crystal	space group	method	net magnetic moment μ [μB per atom]
platinum gallium germanide (Pt2Ga3Ge)	#62	r2SCAN	0.00
AcSb2S	Cmcm	r2SCAN+D4	0.00